{"formula": "3R-MoS2", "sg": "R3m", "case": "interstitial N", "xc": "r²SCAN+rVV10 with HSE06 band edges", "remark": "a lower state may be missing; such peaks were too low in GaN", "free-to-bound emission peak (radiative electron capture, initial q = 0) [eV]": 0.74}
{"formula": "gas-phase dissociative ionization e⁻ + Ir(dmae) → Ir⁺ + dmae + 2 e⁻", "case": "dmae: 2-dimethylaminoethoxo", "xc": "B2GP-PLYP-D3(BJ)//ωB97X-D3(BJ)", "remark": "not checked against measurements; a ground state's spin is unsure", "0 K thermochemical threshold energy [eV]": 12.46}
{"formula": "complex of one oxygen vacancy and 2 hydrogen atoms near the a-HfO2/a-InGaZn4O7 interface", "case": "1.8 angstroms inside the InGaZn4O7 (amorphous) from interface 1", "xc": "r2SCAN", "remark": "one site in one model; shallow levels aren't counted; the passivant doesn't stay bonded at the defect", "q for E_VBM ≤ E_F ≤ E_CBM in a-InGaZn4O7 [e]": 4}
{"formula": "borophosphosilicate glass with a 3:2:14 molar ratio of boron to phosphorus to silicon (model composition Si28B6P4O75)", "case": "reaction P-O + HF → P-F + H-O of one molecule with one P-O bond, single representative site, bond length 1.57 Å, bond angle 134° at the leaving O, nearest neighbors 4 O for the attacked P and 1 P and 1 Si for the leaving O", "xc": "r²SCAN+rVV10", "remark": "the glass is a bond-switching model; other bonds change too; the highest of 2 saddles; the H passes by way of another atom; a higher saddle may lie on the way", "ZPE correction to the barrier measured from the separated reactants (free gas and empty glass) [eV]": 0.06}
{"formula": "Si(110) capped by a monolayer of H, one on each topmost Si", "case": "etch step (*Si)(*SiH)SiF2 + H2O(g) → (*Si)SiF2(OH) + *SiH2 (H2O breaking the Si-Si chain bond; once the site has reacted with 1 HF), 1.25 nm² slab cell", "xc": "r²SCAN+rVV10", "remark": "this method missed its lab check on barriers", "forward activation barrier starting from the adsorbed reactant [eV]": 1.22, "E_TS − E_separated reactants [eV]": 0.98, "activation barrier in the reverse direction [eV]": 1.19}
{"formula": "cyclohexene adsorbed on α-cristobalite SiO2(101) with 4.9 single silanols per nm²", "case": "molecularly adsorbed at 0.61 per nm²", "xc": "r²SCAN+rVV10", "surface deformation energy [eV]": 0.08, "adsorbate contribution to the deformation energy [eV]": 0.00, "interaction energy between the deformed adsorbate and the deformed surface [eV]": -0.69, "dispersion component of the adsorption energy from the nonlocal correlation functional [eV]": -0.29}
{"formula": "NaCl-type ScSe", "case": "cell and coordinates from the r²SCAN meta-GGA", "xc": "HSE06", "remark": "the lattice has imaginary phonons at 295 K in one or more functionals", "⟨v_F⟩ [×10⁵ m/s]": 8.47}
{"formula": "gaseous RuHCl2⁻", "case": "anion of: dichlorohydridoruthenium", "xc": "ωB97M-V//ωB97X-D3(BJ)", "GS spin multiplicity": 3}
{"formula": "CCHCHC(C)C* on Ru(10-15)", "xc": "optB88-vdW//rev-vdW-DF2", "remark": "the same calculation in rev-vdW-DF2 missed its lab check", "energy of formation from CH4(g) and H2(g) [eV]": 6.50}
{"formula": "pristine Mo(110)", "case": "C atom (bonded to 3 H and C; one of 2 alike) of intact adsorbed 3-hexyne, adsorbed at a surface density of 0.89 × 10¹⁴ per cm²", "xc": "r²SCAN ΔSCF on r²SCAN+rVV10 geometries", "remark": "not checked against measurements", "core-level C 1s binding-energy shift (relative to C bonded to 3 H and C in gaseous hexyne, after adding the adsorbate-free surface's work function) [eV]": -1.09, "initial-state part of the C 1s shift (relative to C bonded to 3 H and C in gaseous hexyne, after adding the adsorbate-free surface's work function) [eV]": 0.94, "final-state (screening) part of the C 1s shift (relative to C bonded to 3 H and C in gaseous hexyne, after adding the adsorbate-free surface's work function) [eV]": -2.03}
{"formula": "dissociative ionization of gaseous FCN into CF + N⁺ + 2 e⁻ by electron impact", "case": "parent molecule: cyanogen fluoride", "xc": "ωB97M-V//ωB97X-D3(BJ)", "0 K thermochemical threshold energy [eV]": 21.76}
{"formula": "gaseous Si(CH2Ph)(OMe)3", "case": "name: (benzyl)trimethoxysilane", "xc": "binary-encounter-Bethe (BEB) theory on Hartree-Fock orbitals with an ωB97M-V threshold", "remark": "not checked against measurements", "total electron impact ionisation cross-section at 70 eV [Å²]": 29.4, "total electron impact ionisation cross-section at 100 eV [Å²]": 29.1, "total electron impact ionisation cross-section at 200 eV [Å²]": 23.6, "total electron impact ionisation cross-section at 500 eV [Å²]": 14.1, "total electron impact ionisation cross-section at 1000 eV [Å²]": 8.60}